Computed values

| formula | space group | case | functional | remark | net magnetization [Bohr magnetons per atom] | lab value |
|---|---|---|---|---|---|---|
| cubic Mn₂CuPb | F4̄3m | - | r2SCAN | - | 0.09 | - |
| IrNi6Ag | P4/mmm | - | r2SCAN+rVV10 | - | 0.68 | - |
| rutile VO2 | P42/mnm | - | MS-PBEl | - | 0.33 | - |
| monoclinic Nb₂CoAl₄ | Cm | - | r2SCAN | - | 0.22 | - |
| monoclinic AlVSe₄ | P2/m | same cell size and shape as AlTaSe₄ | v2-sregTM | - | 0.07 | - |
| tetragonal La₂Ni₄CoSi₃ | P4̄m2 | - | r2SCAN | - | 0.23 | - |
| orthorhombic Ti₃Co₅Al₄ | Pmm2 | - | BEEF-vdW | - | 0.08 | - |
| cubic MnZnGa₄O₈ | F4̄3m | under biaxial strain of -2% in the (111) plane | HSE06 | - | 0.36 | - |
| tetragonal CrFe₂Ni₉ | P4/mmm | - | MGGAC | - | 1.24 | - |
| cubic Na₂MnI₆ | Fm3̄m | - | vdW-DF2 | - | 0.35 | - |
| NbCo3 | I4/mmm | - | optPBE-vdW | - | 0.43 | NbCo3 (C15, Fd-3m): saturation moment per atom 0.128 μB |
| rhombohedral HfZrVSe₆ | R3 | same cell size and shape as HfZrVS₆ | HSE12s | - | 0.18 | - |
| hexagonal PuNi₅ | P6/mmm | under biaxial strain of +1% in the (0001) plane | PBEsol+SOC | doubtful | 0.18 | - |
| cubic Y₂Mo₂O₇ | Fd3̄m | +1.6% uniaxial deformation along [001], cell otherwise fixed | r2SCAN | - | 0.36 | - |
| tetragonal Li₂BaCrO₄ | I4̄2m | moments alternating up-down-up-down | MN15-L | - | 0.00 | - |
| tetragonal MnNi₇ | I4/mmm | - | PBEsol | - | 0.92 | - |